First-principles data

O⁺ fragment ion production via e⁻ + AsO2F → AsOF + O⁺ + 2e⁻ in the gas phase by PBE0-D3(BJ)//ωB97X-D3(BJ) (remark: not checked against measurements) → thermodynamic threshold energy at 0 K 16.42 eV
reaction Ru(acac)2(CO)2* → Ru(CH3C(O)CHC(CH2)O)(acac)(CO)2* + H* on Ru(0001) precovered with 1.3 acac per nm², 1.59 nm² cell, acac: acetylacetonate by rev-vdW-DF2 (remark: the barrier may be too high, as the path starts above the reactants' lowest state) → C-H bond length in the transition state (breaking bond) 1.50 angstrom, imaginary frequency of the transition state (magnitude, rigid slab) 808 cm⁻¹, net Bader charge of the adsorbate at the transition state -1.07 e, ZPE correction to the forward barrier -0.11 eV
rupture of the Si–N linkage of Si(NH2)F2–N(SiH3)2 (a molecular model of silicon nitride) on reaction with the F⁻ ion in water, 3 additional explicit water molecules, 1 M etchant, associative mechanism by DLPNO-CCSD(T)/CBS//B3LYP-D4 plus ωB97M-V/SMD solvation (remark: this method missed its lab check; the change with temperature is unreliable; probably overstates the barrier, as another protonated group would leave first; ωB97M-V's Si-N barriers are far below those from measured etch rates) → log10 of the per-bond transition state theory rate in s⁻¹ at 80 °C in 1 M etchant 1.4
amorphous mixed oxide of indium, gallium and zinc in the atomic proportions 3:2:1, Ga atom (bonded to 4 O; 3.38 Å from the defect) at interstitial H (charge +1; as a hydroxyl; nearest metals Ga at 2.4 Å, Ga at 2.7 Å, In at 2.8 Å, Ga at 3.1 Å and Ga at 3.4 Å) by HSE06 on r2SCAN geometries (remark: such values missed their lab check; a learned potential made the glass) → NQCC C_Q for Ga-71 15.2 MHz
wurtzite GaN with 8.33% Gd on the cation sublattice, (0001) film, biaxial strain ε = 0%, one Ga44Gd4N48 quasirandom cell, no domain walls by PBEsol (remark: not checked against measurements) → stress-form piezoelectric constant (e33) 1.02 C/m2, stress-form piezoelectric constant (e31) -0.48 C/m2, stress-form piezoelectric constant (e15) -0.30 C/m2, piezoelectric stress constant e31,f of a clamped thin film -0.82 C/m2
aqueous conversion of [YCl(OH)(H2O)6]⁺ (dodecahedral, singlet) to [YCl(OH)(H2O)4]⁺ (octahedral, singlet), balanced with H2O(l) by r2SCAN-D4/SMD//B3LYP-D4 with no outer waters (remark: not checked against measurements) → ΔG⦵ at 25 °C 9.1 kJ/mol
β-silicon nitride (P6_3/m), carbon–carbon complex (C_N–C_N), charge -1, spin 1/2, on the N site with 3 Si at a mean 1.73 Å and the N site with 3 Si at a mean 1.73 Å, about C3h symmetry, nucleus: Si with 3 N at 1.74 to 1.76 Å and 1 C at 1.78 Å, 1.78 Å from the atom with the most spin, mean of 6 alike by r2SCAN on HSE06 geometries (remark: this charge is never the stable one) → integrated spin magnetization in the atom's Voronoi volume 0.012 electrons
chlorine-terminated Si(001)-2×1 surface, reaction GeH4(g) + Cl* → GeH3* + HCl(g) (exchange with a surface group; the two bonds swap partners) at a surface Ge atom next to Si, cell cross-section 2.36 nm² parallel to the surface by RPBE//r2SCAN+rVV10 (remark: not checked against measurements; includes a rearrangement after desorption) → ΔE‡_overall, largest rise from any state to a subsequent one, desorption step included 2.25 eV
RhLaGe2 (Cmcm), structure optimized with r2SCAN, axes chosen so that b > a > c by PBEsol → G/A (ballistic) across (001) 0.648 ×10¹⁵ S/m², G/A (ballistic) across (100) 0.570 ×10¹⁵ S/m², G/A (ballistic) across (010) 0.266 ×10¹⁵ S/m², G/A (ballistic) across (110) 0.558 ×10¹⁵ S/m², G/A (ballistic) across (101) 0.606 ×10¹⁵ S/m², G/A (ballistic) across (011) 0.634 ×10¹⁵ S/m²
gas-phase dissociation GeMe2F → GeMeF + CH3 by ωB97M-V//ωB97X-D3(BJ) (remark: not checked against measurements) → bond strength (BDE, 0 K) 1.58 eV
SiO2 (amorphous, 4.1 surface OH per nm²), C atom (bonded to 3 H and Al; C-Al 1.96 Å; one of 2 alike) of intact adsorbed AlMe3, 0.69 nm⁻² coverage by HSE06 ΔSCF on r2SCAN+rVV10 geometries (remark: not checked against measurements; one small patch, and a learned potential made the glass; the surface is metastable, as it has a lower form; at best metastable, as a reacted form is lower) → C 1s binding energy shift relative to C bonded to 3 H and Al in gas-phase trimethylaluminum -1.36 eV
the gas-phase reaction AsH2(OSiMe3) → AsH + SiMe3(OH) by PBE0-D3(BJ) (remark: not checked against measurements; the products need a change of spin) → single-step barrier height in enthalpy at 298 K 209.7 kJ/mol, molar entropy of activation for one step at 298 K and 1 bar 0 J/(mol K)
a-Al2O3 with an OH site density of 7.2 sites/nm², reaction O-H* + MoO2Cl2 → O-MoO2Cl* + HCl at a full inhibitor layer of dichlorodimethylsilane (bound by SiMe2Cl2 + H* → SiC2H6Cl* + HCl; 3.6 per nm²), lateral cell area 1.11 nm², under 10 Pa of gas by transition-state theory on optB88-vdW//r2SCAN+rVV10 (remark: not checked against measurements; one patch of a glass that a learned potential made; the slab has a lower form; with estimated vibrations) → log10(r_net / s⁻¹) per site at 250 °C, competing reactions neglected -20.8, log10(r_net / s⁻¹) per site at 400 °C, competing reactions neglected -16.2, log10(r_net / s⁻¹) per site at 550 °C, competing reactions neglected -13.2
Si(111), with one Cl on each top Si atom, after adsorbing 5.2 Cl per nm², removal of one surface atom as SiCl2(g), 1.15 nm² cell by rev-vdW-DF2//r2SCAN+rVV10 (remark: not checked against measurements; a rebuilt layer, which a real surface needn't reach; an upper bound) → lowest removal energy found among the sites, with any ligands supplied by the surface 2.61 eV
Ti adatom on free-standing 1L 1H-WSe2 with one V_W point defect by r2SCAN+rVV10 (remark: not checked against measurements; the atom falls into the opening, which then holds it; leaving the opening costs more) → E_b(top→bottom) through the sheet, referenced to the landing site 0.00 eV, through-layer migration barrier for an atom landing on the lower face, relative to its landing site 0.00 eV
Ti3AlC(001)/m-HfO2(001)/Ti3AlC(001) stack, Al atom (bonded to 8 Ti at 2.69 to 2.86 Å and 1 Hf at 3.00 Å; in the electrode's outer plane) in a stack by r2SCAN ΔSCF (remark: atoms' shifts narrowly missed their lab check; one small model of the interface; the stack's own moments are left out) → Al 2p BE (vs. E_F, calibrated to one measured line) 71.56 eV